Simulation summary

compound	space group	method	surface energy γ [J/m²]
CsCl-type ScRh(211) surface	-	r2SCAN	2.0
orthorhombic ThMnCo4(130) surface	No. 65	r2SCAN	1.9
orthorhombic La2NiN3(101) surface	No. 71	r2SCAN	1.2
monoclinic Ti3Nb2C4(201) surface	No. 12	r2SCAN	2.5